First-principles data

r²SCAN, intrinsic part, bands filled at 300 K gives tetragonal zirconium silicon telluride in P4/nmm a r²SCAN intrinsic SHC for a spin current polarized along its flow direction of 22 ħ/e S/cm and a r2SCAN SHC of -212 ħ/e S/cm.
r2SCAN meta-GGA gives GdB2 in P6/mmm a degree of cancellation of the positive thermal expansivity contribution by negative-γ phonon modes at T = 300 K (r2SCAN meta-GGA) of 0.00 % and a mean linear thermal expansion coefficient at 300 K within the full quasi-harmonic approximation (r2SCAN) of 7.5 ppm/°C.
r2SCAN meta-GGA predicts that trigonal Sr₃Mg₂CdZn₃Sb₆ in P31m has a computed energy gap of 0.49 eV.
Boltzmann equation in r²SCAN predicts that rhombohedral Pb₇Mn₂Si₆O₂₁ in R3̄ (temperature: 300) has a mean relative phonon linewidth at 300 K (r2SCAN) of 4.9 % and a wave-like tunneling fraction of the lattice thermal conductivity at 300 K calculated with r2SCAN of 49 %.
r²SCAN+rVV10 predicts that cubic TaRhGe in F4̄3m (temperature: 300, grain: 20) has a κL,c(300 K) from DFT (r2SCAN) + phonon BTE of 30.16 W/m-K.
r2SCAN meta-GGA gives rhombohedral K₄Cu₃Zn₄Ge₃As₁₃ in R3 a shear modulus of 38 GPa and a modulus of elasticity of 94 GPa.
r2SCAN meta-GGA predicts that monoclinic LaRh₃O₆ in C2/m (temperature: 300) has a highest principal lattice thermal conductivity (LTC) at 300 K from an r2SCAN phonon BTE calculation of 32.32 W/m-K, an average lattice thermal conductivity κL at 300 K without isotope scattering (Boltzmann transport equation, r2SCAN) of 20.70 W/m-K, a four-phonon contribution to the total scattering rate of heat-carrying phonons at 300 K (BTE, r2SCAN) of 3.7 %, a phonon mean free path at 50% cumulative lattice thermal conductivity at 300 K (BTE, r2SCAN) of 30.4 nm, a κL along a at 300 K (BTE, r2SCAN) of 32.31 W/m-K and a b-axis κl at T = 300 K obtained by solving the BTE with the r²SCAN functional of 22.89 W/m-K.
r2SCAN meta-GGA gives antifluorite lithium telluride in Fm3̄m a magnetization M of 0.00 Bohr magnetons per atom.
G0W0 with spin-orbit coupling gives Zn4AlSbTe4 in R3m a computed energy gap of 2.06 eV.
r²SCAN+U predicts that trigonal ordered CuGa₀.₅Al₀.₅O₂ in P3̄m1 has a B0 of 178 GPa.
r2SCAN meta-GGA gives DyCuAl3 in I4mm a resistivity ρ at 300 K of 12.0 uOhm cm.
r2SCAN meta-GGA predicts that the (112) surface of MgIrIn in P42/mmc has an electron work function of 4.19 eV.
DFT (PBEsol) gives trigonal LaPr₄GaH₄ in P3̄m1 a shear modulus of 19 GPa and a modulus of elasticity of 50 GPa.
HSE06 hybrid DFT predicts that rhombohedral Ta₂Fe₃AlSb in R3m has a computed energy gap of 1.29 eV.
r2SCAN meta-GGA predicts that hexagonal beryllium diboride in P6/mmm has an atomic volume of 7.1 Å³/atom.
r2SCAN meta-GGA gives V5MoGeSi in Pmm2 a shear modulus of 100 GPa and a modulus of elasticity of 260 GPa.